Simulation summary

CCSD(T)//ωB97X-D3(BJ) run on addition channel of the gas-phase MoOCl₄ + N₂H₄ reaction leading to Mo(NH₂NH)(OH)Cl₄ (remark: not checked against measurements; its basis overbinds saddles with such heavy atoms, so the barrier is probably too low) finished: activation enthalpy at 298 K (from separated reactants, singlet path) = 35.9 kJ/mol
r2SCAN-D4//ωB97X-D3(BJ) run on reaction of SiF₄ with HCOOH to form SiF₃OCHO and HF in the gas phase (remark: the same calculation in ωB97M-V missed its lab check on activation energies; the saddle lies below the separated products) finished: activation enthalpy at 298 K (from separated reactants, singlet path) = 35.6 kJ/mol
r2SCAN-D4//PBE0-D3(BJ) run on gas-phase reaction Ru(thd)2(CO)2 + H2 → RuH(thd)(CO)2 + Hthd, thd: 2,2,6,6-tetramethyl-3,5-heptanedionato (remark: not checked against measurements; oxidative addition wasn't searched) finished: activation enthalpy at 298 K (one step, from separated reactants) = 157.9 kJ/mol
ωB97M(2)//PBE0-D3(BJ) run on gas-phase reaction B(NEtMe)3 + NH3 → B(NH2)(NEtMe)2 + HNEtMe (remark: not checked against measurements; the barrier from the reactants' complex may be much higher) finished: activation enthalpy at 298 K (one step, from separated reactants) = 121.0 kJ/mol
r2SCAN-D4//ωB97X-D3(BJ) run on vapor-phase oxidative addition (OA) step Pt(CH₃)₂(CO) + NH₃ → PtH(CH₃)₂(NH₂)(CO) (remark: the same calculation in ωB97M-V missed its lab check on activation energies) finished: activation enthalpy at 298 K (from separated reactants, singlet path) = 77.9 kJ/mol
RPBE//PBE0-D3(BJ) run on gas-phase reaction AlH2(Me-amd) → AlH(CH3NC(CH2)NCH3) + H2, Me-amd: N,N'-dimethylacetamidinate (remark: the same calculation in ωB97M-V missed its lab check on main-group barriers) finished: activation enthalpy at 298 K (one step) = 200.1 kJ/mol
r2SCAN-D4//ωB97X-D3(BJ) run on the gas-phase reaction HfCp2Cl2 + SiH(OSiH3)3 → Hf(Si(OSiH3)3)Cp2Cl + HCl, second reactant: a molecular model of a hydride; surface modeled: silica (remark: not checked against measurements) finished: activation enthalpy at 298 K (from separated reactants, singlet path) = 183.4 kJ/mol
rev-vdW-DF2//PBE0-D3(BJ) run on gas-phase reaction Ru(C2H5)Cp(CO)2 → RuHCp(CO)2 + C2H4 (remark: the same calculation in ωB97M-V missed its lab check on main-group barriers; a bond opens before this saddle, over an unknown barrier) finished: activation enthalpy at 298 K (one step) = 184.0 kJ/mol
PBE0-D3(BJ) run on gas-phase reaction SiEt4 + H2S → SiEt3(SH) + C2H6 (remark: not checked against measurements; the barrier from the reactants' complex may be much higher) finished: activation enthalpy at 298 K (one step, from separated reactants) = 190.8 kJ/mol, activation entropy at 298 K and 1 bar (one step, from separated reactants) = -148 J/(mol K)
PBE0-D3(BJ) run on gas-phase reaction PH2(OiPr) → PH + iPrOH (remark: not checked against measurements; the products need a change of spin) finished: activation enthalpy at 298 K (one step) = 254.7 kJ/mol, activation entropy at 298 K and 1 bar (one step) = 1 J/(mol K)
r2SCAN-D4//ωB97X-D3(BJ) run on gas-phase ligand-exchange reaction ReF₆ + Si₂H₆ → ReHF₅ + SiH₃SiH₂F (remark: not checked against measurements; strong spin-orbit coupling is left out) finished: activation enthalpy at 298 K (from separated reactants, doublet path) = 73.1 kJ/mol
CCSD(T)//ωB97M-V run on gas-phase reaction Ru(CH2CHCH2)2(cod) → RuH(CH2CHCH2)(cod) + CH2CCH2, cod: 1,5-cyclooctadiene (remark: the same calculation in ωB97M-V missed its lab check on main-group barriers; the saddle lies below the separated products; a bond opens before this saddle, over an unknown barrier) finished: activation enthalpy at 298 K (one step) = 141.4 kJ/mol
PW6B95-D3(BJ)//ωB97X-D3(BJ) run on gas-phase reaction WF6 + cyclo[OSiH2OSiH2OSiH2] → W(OSiH2OSiH2OSiH2F)F5, second reactant: a molecular model of a siloxane ring of three Si; surface modeled: silica (remark: not checked against measurements; part of the path wasn't followed, so the barrier may be higher) finished: activation enthalpy at 298 K (from separated reactants, singlet path) = 63.6 kJ/mol
r2SCAN-D4//ωB97X-D3(BJ) run on bimolecular gas-phase abstraction step CH₃ + MoO₂Cl₂ → CH₃Cl + MoO₂Cl (remark: the same calculation in ωB97M-V missed its lab check on activation energies; the saddle lies below the separated products) finished: activation enthalpy at 298 K (from separated reactants, doublet path) = 43.5 kJ/mol
PBE0-D3(BJ) run on gas-phase reaction Al(EtCp) → AlH + cyclo[C(CHCH3)CHCHCHCH] (remark: the same calculation in ωB97M-V missed its lab check on main-group barriers; the saddle lies below the separated products) finished: activation enthalpy at 298 K (one step) = 208.9 kJ/mol, activation entropy at 298 K and 1 bar (one step) = 2 J/(mol K)
PBE0-D3(BJ) run on the gas-phase reaction Si(nPr)(OMe)3 + H2O → Si(OH)(OMe)3 + C3H8 (remark: not checked against measurements; the barrier from the reactants' complex may be much higher) finished: activation enthalpy at 298 K (one step, from separated reactants) = 155.1 kJ/mol, activation entropy at 298 K and 1 bar (one step, from separated reactants) = -185 J/(mol K)
PW6B95-D3(BJ)//ωB97X-D3(BJ) run on reaction of Ni(CH₂CHCH₂)₂ with Si₂H₆ to form Ni(CH₂CHCH₂)(SiH₃) and SiH₃CH₂CHCH₂ in the gas phase (remark: not checked against measurements; the saddle lies below the separated products) finished: activation enthalpy at 298 K (from separated reactants, singlet path) = 16.9 kJ/mol
PBE0-D3(BJ)//ωB97X-D3(BJ) run on H + RhCl₃ → HCl + RhCl₂ (abstraction, gas phase) (remark: the same calculation in ωB97M-V missed its lab check on activation energies; a ground state's spin is unsure) finished: activation enthalpy at 298 K (from separated reactants, doublet path) = -207.9 kJ/mol
PW6B95-D3(BJ)//ωB97X-D3(BJ) run on the gas-phase reaction Si(CH3)3(OCH3) + Si(NH2)(OSiH3)3 → Si(CH3)3(NHSi(OSiH3)3) + CH3OH, second reactant: a molecular model of an amino group on oxide; surface modeled: silicon oxynitride (remark: not checked against measurements) finished: activation enthalpy at 298 K (from separated reactants, singlet path) = 126.3 kJ/mol
r2SCAN-D4//PBE0-D3(BJ) run on gas-phase reaction SbMe3 + HF → SbMe2F + CH4 (remark: not checked against measurements; the barrier from the reactants' complex may be much higher) finished: activation enthalpy at 298 K (one step, from separated reactants) = 104.0 kJ/mol
r2SCAN-D4//PBE0-D3(BJ) run on the gas-phase reaction AsH2(OMe) → AsH3 + HCHO (remark: not checked against measurements) finished: activation enthalpy at 298 K (one step) = 277.9 kJ/mol
CCSD(T)//ωB97M-V run on the gas-phase reaction BH2(NMe2) → BH3 + MeN=CH2 (remark: not checked against measurements; the saddle lies below the separated products) finished: activation enthalpy at 298 K (one step) = 234.7 kJ/mol
ωB97M(2)//PBE0-D3(BJ) run on the gas-phase reaction As(NHMe)3 → AsH(NHMe)2 + HN=CH2 (remark: not checked against measurements) finished: activation enthalpy at 298 K (one step) = 226.3 kJ/mol
PBE0-D3(BJ)//ωB97X-D3(BJ) run on H + SiHCl₃ → H₂ + SiCl₃ (abstraction, gas phase) (remark: the same calculation in ωB97M-V missed its lab check on activation energies) finished: activation enthalpy at 298 K (from separated reactants, doublet path) = -0.1 kJ/mol